monoclinic ZrO<sub>2</sub>, F-for-O substitution, charge 0, spin 1/2, on the O site with 3 Zr at a mean 2.09 Å, about C1 symmetry, nucleus: Zr with 7 O at 2.08 to 2.27 Å, 3.25 Å from the atom with the most spin by HSE06 hybrid DFT (remark: not checked against measurements) -> quadrupole interaction constant eQV_zz/h for zirconium-91 -15.3 MHz, quadrupolar asymmetry parameter η<sub>Q</sub> 0.36
[NbF<sub>4</sub>(OH)(H<sub>2</sub>O)] = [NbOF<sub>4</sub>(H<sub>2</sub>O)]⁻ + H⁺ in aqueous solution by r2SCAN-D4/SMD//B3LYP-D4 with no outer waters and a literature proton hydration energy (remark: the same calculation in ωB97M-V/SMD missed its lab check; the method's mean absolute error on like measurements is 4.0 log units) -> acidity constant pK_a at 25 °C -5.0
second transition state in the aqueous cleavage of the Si-Si bond of Si(SiH3)2(OH)-SiH3 (a cluster model of silicon) by OH⁻ with N(CH3)4⁺, 3 further explicit waters, etchant at 1 mol/L, its parts already together, associative path; at this point: Si-Si breaks by B3LYP-D4/C-PCM -> d(Si–Si) for the bond to the leaving group 3.709 Å, imaginary frequency magnitude 42 cm-1
4H-SiC (#186), Mn-for-C substitution, on the 2a site with 4 Si neighbours at a mean 1.89 Å by r2SCAN meta-GGA -> unpaired electron number in the q = +2 state 3, unpaired electron number in the q = +1 state 2, unpaired electron number in the q = 0 state 1, unpaired electron number in the q = -1 state 0.0, on-site magnetic moment of Mn in the +2 charge state, integrated over the PAW sphere 2.58 μB, on-site magnetic moment of Mn in the +1 charge state, integrated over the PAW sphere 1.91 μB
cyclo[CH(CH(CH3)2)CH2CH2CH(CH3)CH2CH2] adsorbed on Ru(0001) by r2SCAN+rVV10//rev-vdW-DF2 (remark: the same calculation in rev-vdW-DF2 missed its lab check) -> E<sub>ad</sub> (negative = bound) -1.41 eV, formation energy referenced to gas-phase CH<sub>4</sub> and H<sub>2</sub> 5.69 eV
otherwise H-covered Si(001)-2×1, reaction Si2H6(g) → Si2H5* + H* (dissociative adsorption; Si2H5 goes to the Ge atom and H to the Si atom) at the two atoms of one dimer (bare Si and bare Ge), 2.36 nm² cell by rev-vdW-DF2//r2SCAN+rVV10 (remark: r2SCAN+rVV10 missed its lab check on barriers) -> ΔE‡ (from the adsorbed state) 0.29 eV, ΔE‡ measured from the infinitely separated reactants -0.16 eV, E<sub>a</sub>,rev 1.85 eV, overall energy barrier (largest rise from any state to a later one) 0.29 eV
an isolated pair of neutral Tc and I atoms, lowest electronic state found by scalar-relativistic r2SCAN -> HOMO level at 1.4 Å separation -4.67 eV, HOMO level at 1.5 Å separation -4.45 eV, HOMO level at 1.6 Å separation -4.42 eV, HOMO level at 1.8 Å separation -4.58 eV, HOMO level at 2 Å separation -4.34 eV, HOMO level at 2.2 Å separation -4.23 eV
ordered In<sub>0.75</sub>Al<sub>0.25</sub>As (#215), Ti interstitial, an ordered alloy by HSE06 hybrid DFT -> d<sub>NN</sub>(Ti–As) at q = +2 2.57 Å
amorphous oxide with a metal composition of In:Ga:Zn = 5:1:3, O atom (bonded to 2 In and 1 Ga; 3.48 Å from the defect) at interstitial H (charge +1; as a hydroxyl; nearest metals Zn at 2.4 Å, In at 2.6 Å, Ga at 2.6 Å, In at 2.8 Å and In at 3.1 Å) by LAK on r2SCAN geometries (remark: such values missed their lab check; a learned potential made the glass) -> ¹⁷O quadrupole coupling constant (C_Q) 4.03 MHz
WCl<sub>5</sub> adsorption complex on clean Co(0001), coverage 1.19 per nm², intact by rev-vdW-DF2 (remark: the same calculation in r2SCAN+rVV10 missed its lab check) -> energy of adsorption, negative when adsorption is favorable -3.89 eV
CaZn<sub>2</sub> (#74), r2SCAN structure, axes a < b < c by LAK + Boltzmann transport with a constant relaxation time (remark: the same calculation in r2SCAN missed its lab check on Hall coefficients for a constant mean free path; the mean Hall coefficient's sign depends on the scattering that is assumed) -> normal Hall coefficient at 295 K (low field along a, negative for n-type conduction) -1.60 ×10⁻¹⁰ m³/C, initial slope dρ_H/dB of the ordinary Hall resistivity for B ∥ b at 295 K (negative if electron-like) 1.24 ×10⁻¹⁰ m³/C, low-field ordinary R<sub>H</sub> (295 K, H ∥ c) 2.42 ×10⁻¹⁰ m³/C, directionally averaged low-field Hall coefficient R<sub>0</sub> at T = 295 K 0.685 ×10⁻¹⁰ m³/C
amorphous HfSiO<sub>4</sub> with one added Rh atom, charge +1, mean over cells by HSE06 on r2SCAN geometries (remark: not checked against measurements; a learned potential made the glass) -> activation barrier for moving 10 Å from the ground-state site 1.16 eV
amorphous InGaZnO4 of low density (4.75 g/cm³), O atom (bonded to 2 In and 1 Ga at 1.85 to 2.17 Å), defect-free, quenched sample 8 by LAK on r2SCAN geometries (remark: such values missed their lab check; a learned potential made the glass) -> ¹⁷O quadrupole coupling constant (C_Q) 5.22 MHz
Si, Ta interstitial by HSE06 hybrid DFT (remark: a lower state may be missing; a charge may not be stable; this method missed its lab check on levels) -> emission linewidth at 300 K for electron capture by the +1 charge state 0.20 eV
polar orthorhombic (Pca21) HfO2 with Ce on 6.25% of the cation sites, (001) film at -3% biaxial strain, one quasi-random Hf30Ce2O64 cell, uniform polarization reversal with oxygen crossing the cation planes, through Pbcm by DFT-LDA (remark: the same calculation in r2SCAN+rVV10 missed its lab check; real films switch at far lower fields) -> E<sub>c</sub>,int from the path's maximum slope, forward direction 21.1 MV/cm, homogeneous-switching coercive field from the path's steepest slope, backward 21.0 MV/cm
aqueous conversion of [ZrCl(OH)4(H2O)]⁻ (distorted octahedral, singlet) to [ZrCl(OH)4]⁻ (trigonal bipyramidal, singlet), balanced by liquid water by PBE0-D3(BJ)/SMD//B3LYP-D4 with no outer waters (remark: not checked against measurements) -> standard Gibbs free energy change at 25 °C -3.7 kJ/mol
a-SiO<sub>2</sub> with a surface OH coverage of 4.1 per nm², reaction O-H* + CoCp2 → O-Co(C5H5)* + CpH (CoCp2 = bis(cyclopentadienyl)cobalt) at a full inhibitor layer of acetic acid (bound by AcOH + OH* → C2H3O2* + H2O; 3.4 per nm²), less one molecule per cell,, 1.45 nm² cell, gas at 10 Pa by transition-state theory on HSE06-D3(BJ)//r2SCAN+rVV10 (remark: not checked against measurements; one patch of a glass that a learned potential made; the slab has a lower form; with estimated vibrations) -> Arrhenius activation energy referenced to the adsorbed state at 250 °C 1.51 eV, log10[k(250 °C)/s⁻¹] for the adsorbed precursor state reacting -3.3, log10(k<sub>rev</sub>/s⁻¹) at 250 °C 5.9, decadic logarithm of the reaction probability per incident molecule at 250 °C -14.1
bcc Mo(110) / Sc-terminated CrB-type ScSi(010) junction, listed from the bottom up, matched at 12:6 surface cells, strained by up to 1.7%, close-packed rows parallel by r2SCAN meta-GGA (remark: an idealized interface) -> σ<sub>Bader</sub>(Mo, bottom) -1.4 e/nm², net Bader charge per area σ<sub>Bader</sub> of the upper ScSi 1.4 e/nm²
m-HfO<sub>2</sub>, Fe-for-Hf substitution, net spin 4 μB at charge 0 and 5 μB at charge -1 by HISS (remark: the spin is unsure; the host also self-traps holes; such barriers missed their lab check, and real ones can be far lower) -> classical barrier to hole trapping by the defect in charge state -1, from configuration-coordinate curves 0.00 eV, nonradiative hole capture barrier in the Marcus approximation, charge state -1 before capture 0.01 eV
an O vacancy near the interface of amorphous Al2O3 on amorphous InGaZnO4, 0.6 Å into the amorphous Al2O3 from interface 1, total charge +2, reaction: H in the O vacancy + H on a nearby anion → the vacancy + H2 by r2SCAN + transition-state theory with a kT/h prefactor (remark: one path at one site in one model; not checked against measurements) -> log₁₀ of the forward reaction rate (s⁻¹) including zero-point energy at 125 °C -2.2, log₁₀ of the forward reaction rate (s⁻¹) including zero-point energy at 400 °C 4.2, log10 of the backward rate constant in s⁻¹, including ZPE correction, at 125 °C 5.1, log10 of the backward rate constant in s⁻¹, including ZPE correction, at 400 °C 8.5
oxygen vacancy with incorporated fluorine near the interface of amorphous SiO<sub>2</sub> on amorphous InGaZnO<sub>4</sub>, model 2, 2.1 Å into the amorphous InGaZnO4 from interface 2 by HSE06 hybrid DFT (remark: one site in one model; a lower structure may be missing; not checked against measurements) -> F binding energy with E<sub>F</sub> at the valence band edge of a-InGaZnO<sub>4</sub> (free-atom reference, positive = bound) 1.86 eV, E<sub>b</sub>(F) at E<sub>F</sub> = midgap of a-InGaZnO<sub>4</sub> (vs. free F atom, E<sub>b</sub> > 0 means bound) 3.17 eV, binding energy with respect to atomic F (positive = exothermic binding) at E<sub>F</sub> = E<sub>C</sub> of amorphous InGaZnO<sub>4</sub> 4.48 eV
a-TiO<sub>2</sub> with a surface OH coverage of 4.1 per nm², reaction O-H* + HfCp2Me2 → O-Hf(C5H5)Me2* + CpH (HfCp2Me2 = bis(cyclopentadienyl)dimethylhafnium), 1.46 nm² cell, gas at 10 Pa by transition-state theory on HSE06-D3(BJ)//r2SCAN+rVV10 (remark: r2SCAN+rVV10 missed its lab check on sticking probabilities; one patch of a glass that a learned potential made; with estimated vibrations) -> log10 of the net rate per site in s⁻¹ at 150 °C, for this reaction in the absence of competing ones -2.0, log10 of the net rate per site in s⁻¹ at 250 °C, for this reaction in the absence of competing ones -1.3, log10 of the net rate per site in s⁻¹ at 350 °C, for this reaction in the absence of competing ones -1.5, log10 of the net rate per site in s⁻¹ at 450 °C, for this reaction in the absence of competing ones -1.6
elementary step Rh(CH<sub>2</sub>CHCHCH<sub>2</sub>)* + O* → Rh(CH<sub>2</sub>CHCCH<sub>2</sub>)* + OH* on Rh(211) by r2SCAN+rVV10//rev-vdW-DF2 (remark: the same calculation in rev-vdW-DF2 missed its lab check; the slab's lower magnetic state isn't used) -> E<sub>act</sub> vs. separately adsorbed reactants 1.69 eV
elementary step CH<sub>3</sub>C(O)CHC(O)CHO* + O* → CH<sub>3</sub>C(O)CHC(O)CO* + OH* on Cu(111) by harmonic transition-state theory on rev-vdW-DF2 (remark: this method missed its lab check on barriers; the barrier may be too low, as DFT didn't follow the whole path) -> lg(k<sub>f</sub>/s⁻¹) at 200 °C, site-normalised, unit coverages 5.5, lg(k<sub>f</sub>/s⁻¹) at 300 °C, site-normalised, unit coverages 7.1, lg(k<sub>f</sub>/s⁻¹) at 400 °C, site-normalised, unit coverages 8.2, base-10 logarithm of the per-site reverse rate constant in s⁻¹ at 300 °C and unit coverages 4.6